DFT results

glassy 59.3Al2O3–17.7Li2O–23TiO2 (mol%); r²SCAN+rVV10 (remark: a learned potential made the glass; this method failed its lab check; its conductivities tend to be low); Allen–Feldman κ at 100 K 0.541 W m-1 K-1; Allen–Feldman κ at 150 K 0.850 W m-1 K-1; Allen–Feldman κ at 200 K 1.09 W m-1 K-1; Allen–Feldman κ at 250 K 1.26 W m-1 K-1; Allen–Feldman κ at 400 K 1.55 W m-1 K-1; Allen–Feldman κ at 500 K 1.64 W m-1 K-1